Ga1 Mn3 (space group P2₁/m), aluminum substitutional on gallium, 1 in 8 | PBEsol (remark: doubtful) | density of states within about 0.4 eV of the Fermi energy 1.113 states/eV per atom | spin polarisation of the electronic states near the Fermi level -0.77 % | largest atomic spin magnetic moment 2.084 μB
Al5 Ca2 Sn1 Sr3 (space group P6̄m2) | revTPSS | density of states within about 0.4 eV of the Fermi energy 0.442 states/eV per atom
Ge1 N1 Ti2 (space group P6₃/mmc), tungsten substitutional on titanium, 1 in 16 | PBEsol | density of states within about 0.4 eV of the Fermi energy 0.536 states/eV per atom
HfZrSbAs (space group P-3m1) | SOGGA11 | density of states within about 0.4 eV of the Fermi energy 0.313 states/eV per atom
Ti2CoIr3 (space group Pmn21) | PBEsol | density of states within about 0.4 eV of the Fermi energy 0.782 states/eV per atom | mixing energy relative to TiIr₂ and TiCo₂ in the Pnma structure -1.672 meV atom⁻¹
NP-LaPdSn | HSEsol | density of states within about 0.4 eV of the Fermi energy 0.563 states/eV per atom
Ag5InSn (space group P4/mmm) | PBEsol | density of states within about 0.4 eV of the Fermi energy 0.365 states/eV per atom
Ti4Zn (space group Fmmm) | BEEF-vdW | density of states within about 0.4 eV of the Fermi energy 1.283 states/eV per atom
Ge1 Pb1 Si5 Sn1 (space group Cm) | r2SCAN | density of states within about 0.4 eV of the Fermi energy 0.064 states/eV per atom
Na3N (space group Pm-3m), P substituting for N, 1 in 8 | PBEsol | density of states within about 0.4 eV of the Fermi energy 0.574 states/eV per atom
Mg5Ni (space group P-62m), neutral Mg vacancy (next to 10 Mg and 2 Ni), 36-atom cell | MN12-SX | density of states within about 0.4 eV of the Fermi energy 0.376 states/eV per atom
Mn3 N1 Rh1 (space group P4̄m2) | r2SCAN | density of states within about 0.4 eV of the Fermi energy 0.434 states/eV per atom | largest atomic spin magnetic moment 3.334 μB
Ag1 Ca4 Pd1 (space group P4/mmm) | LDA | density of states within about 0.4 eV of the Fermi energy 0.532 states/eV per atom
TaSnSSe3 (space group P3m1), Bi substituting for S, 1 in 4 | r²SCAN+D3(BJ) | density of states within about 0.4 eV of the Fermi energy 0.303 states/eV per atom
In3AlP4 (space group R-3m), neutral H interstitial, 32-atom cell | MVS | density of states within about 0.4 eV of the Fermi energy 0.225 states/eV per atom
Sr3Au9Ag2 (space group C2/m), Ni substituting for Au (8-fold site), 1 in 18 | HSE06 | density of states within about 0.4 eV of the Fermi energy 0.268 states/eV per atom
O8 Ti1 V1 W2 (space group Imm2), neutral oxygen vacancy (site 2 of 4), 36-atom cell | PBEsol (remark: doubtful: the cell isn't fully relaxed) | density of states within about 0.4 eV of the Fermi energy 0.446 states/eV per atom | spin polarisation of the electronic states near the Fermi level 16.18 % | net magnetic moment of the simulation cell (spin only) 1.226 μB | largest atomic spin magnetic moment 0.918 μB
Cu1 Ga1 Ir1 Pd1 (space group F4̄3m), neutral copper on the gallium site, 32-atom cell | r²SCAN+D3(BJ) | density of states within about 0.4 eV of the Fermi energy 0.508 states/eV per atom
Ag1 Co2 Ir1 (space group R3̄m), nickel substitutional on cobalt (next to 9 Co and 3 Ir), 25% Ni | LDA | density of states within about 0.4 eV of the Fermi energy 1.079 states/eV per atom | spin polarisation of the electronic states near the Fermi level -40.78 % | net magnetic moment of the simulation cell (spin only) 5.275 μB | largest atomic spin magnetic moment 1.709 μB
P3 Ti5 (space group P6₃/mcm) | optPBE-vdW | density of states within about 0.4 eV of the Fermi energy 0.871 states/eV per atom
Mo3 Nb1 S3 Se5 (space group Cm), tellurium substitutional on selenium (site 3 of 5), 1 in 10 | r²SCAN+D3(BJ)+SOC | density of states within about 0.4 eV of the Fermi energy 0.324 states/eV per atom
θ-tantalum(III) nitride, titanium substitutional on tantalum, 1 in 18 | HSE12s | density of states within about 0.4 eV of the Fermi energy 0.173 states/eV per atom
Fe4 Mn1 Sc1 (space group F4̄3m), neutral scandium on the iron site, 24-atom cell | r²SCAN+rVV10 | density of states within about 0.4 eV of the Fermi energy 0.959 states/eV per atom | spin polarisation of the electronic states near the Fermi level -55.78 % | net magnetic moment of the simulation cell (spin only) 47.05 μB | largest atomic spin magnetic moment 3.789 μB
Cr3Si-type Mo₃Al | BLYP | density of states within about 0.4 eV of the Fermi energy 0.463 states/eV per atom